DFT results

| formula | space group | case | method | calculated band gap [eV] |
|---|---|---|---|---|
| ordered In2.5Ga0.5Te4 | I-4, no. 82 | +1.5% axial strain in the [001] direction | DFT (PBEsol) | 0.0 |